Computed values

crystal, symmetry, case, theory, remark, result
the reaction SiH2(CH3)2* → SiH(CH3)2* + H* on Cu(111), -, -, rev-vdW-DF2, this method missed its lab check, barrier height from the adsorbed reactant to the transition state 0.07 eV; transition-state energy referenced to the vapour-phase reactant -0.41 eV
Sr2Pd3P3 (strontium palladium phosphide), "Immm, No. 71", r2SCAN-optimized geometry with lattice parameters a < b < c, PBEsol + Boltzmann transport with a constant mean free path, the same calculation in r2SCAN missed its lab check; a component's sign depends on the scattering that is assumed; so anisotropic that a polycrystal's value can lie far from the mean, "initial slope dρ_H/dB of the ordinary Hall resistivity for B ∥ a at 295 K (negative if electron-like) 6.42 ×10⁻¹⁰ m³/C; normal Hall coefficient at 295 K (low field along b, negative for n-type conduction) 9.52 ×10⁻¹⁰ m³/C; normal Hall coefficient at 295 K in a weak magnetic field parallel to c (negative for n-type conduction) 0.765 ×10⁻¹⁰ m³/C; orientation-averaged normal Hall coefficient at 295 K (low field, negative for n-type conduction) 5.57 ×10⁻¹⁰ m³/C"
gaseous Ti(NMe2)2, -, name: bis(dimethylamido)titanium, binary-encounter-Bethe (BEB) theory on Hartree-Fock orbitals with an ωB97M-V threshold, not checked against measurements; Hartree-Fock's electronic state may differ from DFT's, total ionisation cross section σ_ion for 8 eV electrons 0.427 Å²; total ionisation cross section σ_ion for 10 eV electrons 1.09 Å²; total ionisation cross section σ_ion for 12 eV electrons 2.02 Å²; total ionisation cross section σ_ion for 15 eV electrons 3.84 Å²; total ionisation cross section σ_ion for 20 eV electrons 7.87 Å²; total ionisation cross section σ_ion for 30 eV electrons 13.8 Å²
an O vacancy near the interface of amorphous Al2O3 on amorphous InGa3Zn2O8, -, "6.7 Å into the amorphous InGa3Zn2O8 from interface 2, total charge +1, reaction: H in the O vacancy → the vacancy + H on a nearby anion", r²SCAN, one path at one site in one model; an end point may not be fully relaxed; the path dips below its end; the products have a lower arrangement; not checked against measurements, reaction energy -0.29 eV
a-In–Ga–Zn–O with cation ratio In:Ga:Zn = 1:4:1, -, "Zn atom (bonded to 4 O; 3.57 Å from the defect) at an O vacancy holding one H (charge -1; as H on metal; the missing O was bonded to 1 In and 2 Ga; nearest metals Ga at 1.5 Å, In at 1.6 Å, Ga at 2.3 Å, Ga at 3.3 Å and Zn at 3.6 Å)", HSE06 on r²SCAN geometries, "such values missed their lab check; a learned potential made the glass; metals trap two of the electrons, and in HSE06 such forms are almost never as stable as charge +1", ⁶⁷Zn quadrupole coupling constant (C_Q) 31.4 MHz
"aq. H2O2 oxidation of InCl2(H2O)-SbH2 (In-Sb bond, InSb cluster model)", -, "3 additional explicit water molecules, 1 M etchant, stepwise oxidation", ωB97M-V/SMD//B3LYP-D4, "this method missed its lab check; B3LYP-D4 and ωB97M-V disagree, so the saddle may be misplaced; probably too high, as this functional overestimates saddles with a long O-O bond; the metal has fewer neighbors than in many solids, so may react far more easily than its film; the metal may hold too few waters; ωB97M-V's barriers on metals are below measured ones", "free energy of activation ΔG_act (25 °C, max. rise from reactants or any prior minimum) 122.5 kJ mol⁻¹; base-10 logarithm of the per-bond Eyring rate in s⁻¹ at 25 °C and an etchant concentration of 1 mol L⁻¹ -8.7"
"reaction SiH3Cl(a) → SiH2Cl(a) + H(a) on PtSi(011), Si termination, b < a < c axis convention", -, -, harmonic transition-state theory on rev-vdW-DF2, this method missed its lab check on barriers, log10 of the rate constant of the forward reaction in s⁻¹ at 200 °C 8.6; log10 of the rate constant of the forward reaction in s⁻¹ at 300 °C 9.1; log10 of the rate constant of the forward reaction in s⁻¹ at 400 °C 9.5; log10 of the reverse reaction rate per site in s⁻¹ at unit coverages and 300 °C -1.3; log10 of the reactive sticking coefficient at 300 °C -3.4
α-cristobalite SiO2(101) with 4.9 Q³ silanols/nm², -, "C atom (in C12H31MoN4; bonded to 3 H and N; one of 4 alike) of the adsorbed product of the step O-H* + Mo(NtBu)2(NMe2)2 → O-Mo(NtBu)(NHtBu)(NMe2)2*, 0.61 nm⁻² coverage", r²SCAN ΔSCF on r²SCAN+rVV10 geometries, not checked against measurements; the product may have lower forms, core-level C 1s binding-energy shift (relative to C bonded to 3 H and N in gaseous Mo(NtBu)2(NMe2)2) -0.13 eV; initial-state part of the C 1s shift (relative to C bonded to 3 H and N in gaseous Mo(NtBu)2(NMe2)2) 0.63 eV; final-state (screening) part of the C 1s shift (relative to C bonded to 3 H and N in gaseous Mo(NtBu)2(NMe2)2) -0.76 eV
the reaction Mo(CO)2* → Mo(CO)* + CO* on Si-terminated hexagonal MoSi2(10-11), -, -, harmonic transition-state theory on optB88-vdW//rev-vdW-DF2, "the same calculation in rev-vdW-DF2 missed its lab check on barriers; the surface itself rearranges; only an estimate, as no saddle converged", log10 of the rate constant of the forward reaction in s⁻¹ at 200 °C 4.6; log10 of the rate constant of the forward reaction in s⁻¹ at 300 °C 6.0; log10 of the rate constant of the forward reaction in s⁻¹ at 400 °C 7.0
a-In–Ga–Zn–O with cation ratio In:Ga:Zn = 1:1:2, -, "In atom (neighbours O at 2.03, 2.05, 2.14, 2.16 and 2.62 Å; nearest metal Zn at 3.12 Å; 4.28 Å from the defect) at an O vacancy (charge +1; the missing O was bonded to 2 Ga and 1 Zn; nearest metals Ga at 1.9 Å, Zn at 2.6 Å, Ga at 2.9 Å, Zn at 3.1 Å and Zn at 3.2 Å)", LAK on r²SCAN geometries, a learned potential made the glass; this form is never the stable one in HSE06, atomic s spin population ρs in the PAW sphere 0.002 electrons; on-site p spin magnetisation within the PAW radius 0.001 electrons; net spin of d character in the atom's projector augmented-wave sphere 0.000 electrons
"tetragonal HfO2:Lu,Nb (P42/nmc, 3.12% Lu and 3.12% Nb relative to all cations)", -, "zero external stress, random alloy modelled by one Hf30LuNbO64 SQS", r²SCAN+rVV10, not checked against measurements, orientationally averaged ε∞ 4.79
rutile-phase TiO2, -, "(001) film, in-plane lattice parameters shifted 25% of the way to those of IrO2, space group P42/mnm, axes a ≤ b as in the ideal rutile cell", r²SCAN+rVV10, this method missed its lab check; r2SCAN+rVV10 missed a lab check of how strain shifts anatase's soft mode; undoped rutile TiO2 comes out much too soft, polar soft-mode frequency ωSM along a 124 cm⁻¹; soft phonon frequency for polarization along b 124 cm⁻¹; soft-mode frequency along the c axis 118 cm⁻¹; soft-mode share of the a-axis lattice permittivity 0.98; soft-mode fraction of the ionic dielectric constant along b 0.98; soft-mode share of the c-axis lattice permittivity 1
bare Si(100) slab with p(2×2) dimer buckling, -, "C atom (bonded to 3 H and C; one of 2 alike) of intact adsorbed SiH3(NEt2), 0.85 nm⁻² coverage", r²SCAN ΔSCF on r²SCAN+rVV10 geometries, "not checked against measurements; at best metastable, as a reacted form is lower", core-level C 1s binding-energy shift (relative to C bonded to 3 H and C in gaseous SiH3(NEt2)) -0.31 eV; initial-state part of the C 1s shift (relative to C bonded to 3 H and C in gaseous SiH3(NEt2)) 1.36 eV; final-state (screening) part of the C 1s shift (relative to C bonded to 3 H and C in gaseous SiH3(NEt2)) -1.67 eV
ferroelectric orthorhombic HfO2, -, Cu_i, HSE06, a lower state may be missing; the carriers may be the host's own; this method missed its lab check on levels, emission linewidth at room temperature for electron capture by the +2 charge state 0.75 eV
low-k organosilicate glass (SiCOH) with a 1:3 CH3:Si ratio (Si30C10O55H30 supercell), -, "reaction Si-CH3 + HF → Si-F + CH4 of one molecule with one Si-CH3 bond, in the TS for one 1.84 Å bond picked for low TS energy, with 3 O and 1 C on the attacked Si and 3 H and 1 Si on the leaving C, whose other bonds make 110°, 111° and 112° with the reacting bond", r²SCAN+rVV10, the glass is a bond-switching model, imaginary frequency ωi of the unstable mode in an otherwise rigid glass 693 cm⁻¹; distance between the attacked Si and the leaving C 2.06 Å; distance between the attacked Si and the F of the molecule 1.96 Å; internuclear distance r from the transferred H to the F of the attacking molecule 1.25 Å; C(leaving)–H(transferred) distance 1.30 Å
interstitial C at the asymmetric 61.9° grain boundary (1 -5 5)/(-7 -1 1) (Σ17) in bcc Mo, -, "site ranked 14 of 64 from the most stable by a learned potential, 0.71 solute atoms per nm²", PBEsol + Landauer transport, the same calculation in r2SCAN missed its lab check on pure metals' clean boundaries, "ΔγGB (specific resistance change from the clean GB) 0.040 fΩ m²; area-specific resistance 0.938 fΩ m²; average electron reflection coefficient, incident from the (1 -5 5) grain 52.7 %; average electron reflection coefficient, incident from the (-7 -1 1) grain 55.0 %; Landauer G/A 0.5739 ×10¹⁵ S/m²"
gaseous AlH(NEt2), -, name: (diethylamido)hydridoaluminium, CCSD(T)//ωB97X-D3(BJ), not checked against measurements, vertical ionization energy 7.23 eV; AIE 6.10 eV; vertical EA 0.63 eV; adiabatic electron affinity (EA_a) 1.15 eV; negative-ion vertical detachment energy 1.41 eV
gas-phase ion-pair formation e⁻ + Ru(EtCp)Me → Ru(EtCp)⁺ + CH3⁻ + e⁻, -, -, PBE0-D3(BJ)//ωB97X-D3(BJ), not checked against measurements, thermochemical threshold at 0 K 8.51 eV
polar o-ZrO2 with 6.25% of the cations replaced by Cr and 1.56% of the O sites left vacant as compensation, -, "zero stress, single Zr30Cr2O63 SQS, homogeneous polarization switching via the tetragonal phase", r²SCAN+rVV10, not checked against measurements, "activation barrier for ferroelectric switching 69.0 meV per formula unit; ΔE(reversed − initial), same dopant site occupancy 29.2 meV per formula unit; spontaneous polarization Ps (half the switched charge along c) 47.2 μC cm⁻²"
amorphous Al2O3 with 7.2 OH per nm², -, "reaction [C4H12NSi]* + Mo(CO)6 → [C4H12NSi]Mo(CO)5* + CO at a full inhibitor layer of bis(dimethylamino)dimethylsilane (bound by SiMe2(NMe2)2 + H* → SiC4H12N* + C2H7N; 1.8 per nm²), less one molecule per cell,, 1.11 nm² cell, gas at 10 Pa", transition-state theory on rev-vdW-DF2//r²SCAN+rVV10, not checked against measurements; one patch of a glass that a learned potential made; the slab has a lower form; with estimated vibrations, "log10 of the surface reaction rate constant relative to the adsorbed state, k in s⁻¹, T = 250 °C -3.5"
In-Ga-O in the amorphous phase (In:Ga at. ratio 1:5), -, "O atom (bonded to 3 Ga; 2.75 Å from the defect) (the higher in coupling of 2 such) at an O vacancy holding one H (charge -1; as H on metal; the missing O was bonded to 3 Ga; nearest metals Ga at 1.6 Å, In at 1.8 Å, Ga at 2.1 Å, Ga at 3.1 Å and Ga at 3.4 Å)", HSE06 on r²SCAN geometries, "such values missed their lab check; a learned potential made the glass; metals trap two of the electrons, and in HSE06 such forms are almost never as stable as charge +1", ¹⁷O quadrupolar coupling constant C_Q 6.27 MHz
amorphous In-Ga-Zn oxide (In:Ga:Zn = 4:2:3), -, "O atom (bonded to 2 In and 1 Ga; to 3 In and 1 Ga without the defect; 2.46 Å from the defect) at an O vacancy (charge +2; the missing O was bonded to 4 In; nearest metals In at 2.3 Å, In at 2.3 Å, In at 2.6 Å, In at 2.6 Å and In at 3.3 Å)", LAK on r²SCAN geometries, "such values missed their lab check; a learned potential made the glass; the sign means little, as η is near 1", ¹⁷O quadrupolar coupling constant C_Q -3.91 MHz
amorphous InGaZnO4 (a-InGaZnO4), -, "O atom (bonded to 2 In and 1 Ga; 3.18 Å from the defect) at an O vacancy (charge 0; the missing O was bonded to 1 In and 3 Zn; nearest metals Zn at 1.6 Å, Zn at 1.8 Å, In at 1.9 Å, Zn at 2.5 Å and Ga at 3.3 Å)", HSE06 on r²SCAN geometries, such values missed their lab check; a learned potential made the glass, ¹⁷O quadrupolar coupling constant C_Q 4.82 MHz
reaction of adsorbed Cp with adsorbed atomic O to form adsorbed cyclo[CCHCHCHCH] and adsorbed OH on Rh(111), -, -, rev-vdW-DF2, not checked against measurements, "energy change of the surface reaction, each species adsorbed on its own 0.98 eV"
gas-phase reaction Si3H8 → Si2H6 + SiH2, -, -, r²SCAN+rVV10//PBE0-D3(BJ), not checked against measurements, reaction enthalpy at 298 K 254.0 kJ mol⁻¹
4H-SiC, "P6_3mc, No. 186", "H_i–Ga_Si, 4H polytype, charge 0, C1 symmetry, local vibrational mode: the highest of 3, mainly a stretch of C-H", HSE06 at r²SCAN's lattice, "rough, as the stretch pulls hard on its neighbours", ν_harm 2958 cm⁻¹
polar o-ZrO2 with 6.25% of the cations replaced by Gd and 1.56% of the O sites left vacant as compensation, -, "(111) epitaxial film, biaxial strain of +2%, alloy modelled by one Zr30Gd2O63 SQS, spatially uniform switching where the spacer layers turn polar and the polar layers turn into spacers", GGA-PBEsol, not checked against measurements, "activation barrier for ferroelectric switching 9.6 meV per formula unit; ΔE(reversed − initial), same dopant site occupancy -4.1 meV per formula unit; spontaneous polarization Ps (half the switched charge along c) 42.2 μC cm⁻²"
added nitrogen atom in amorphous WN, -, "mean across supercells, quantum tunneling not included", PBEsol + harmonic transition-state theory on rescaled r²SCAN geometries and vibrations, "not checked against measurements; a cell of the glass isn't fully settled; a saddle's energy may be too low, if the glass itself settled; one hop may have a higher saddle; leaves out a cell with no converged saddle; exchange with the host's own atoms wasn't searched, and may be easier; for H in metallic glasses such barriers are mostly above the measured ones; a learned potential made the glass; may be off by several orders of magnitude", decimal logarithm of diffusivity D in m²·s⁻¹ at T = 25 °C -46.6; decimal logarithm of diffusivity D in m²·s⁻¹ at T = 100 °C -38.5; decimal logarithm of diffusivity D in m²·s⁻¹ at T = 400 °C -24.3
interstitial H at the (101) TB in C54-type TiSi2, -, "1 solute atom per 0.80 nm², axes chosen with a < b < c", GGA-PBEsol, not checked against measurements, "Rice-Wang ΔW_sep per solute, most favorable free-surface site on either side of the fracture (< 0 embrittling) -0.96 eV"
TaN, P-6m2, "randomly placed O atoms on N sites, 2.9 per 100 lattice sites, or 6% of the N sites", GGA-PBEsol, -, closest O···O contact 4.10 Å; d_min(O–N) 2.87 Å; d_min(O–Ta) 2.22 Å; closest N···N contact 2.87 Å; d_min(N–Ta) 2.19 Å; closest Ta···Ta contact 2.85 Å
gas-phase reaction Rh(MeCp)(chd) → Rh(cyclo[CH2CHCHCHCHCH]) + MeCpH, -, "MeCpH: 1-methylcyclopentadiene, chd: 1,3-cyclohexadiene", CCSD(T)//PBE0-D3(BJ), the same calculation in ωB97M-V missed its lab check on main-group barriers; the saddle lies below the separated products, enthalpy of activation at 298 K for a single step 300.9 kJ mol⁻¹
polar o-ZrO2 with 3.12% of the cations replaced by Co and 1.56% of the O sites left vacant as compensation, -, "zero external stress, random alloy modelled by one Zr31CoO63 SQS", r²SCAN+rVV10, not checked against measurements, VRH bulk modulus 203 GPa; GH 101 GPa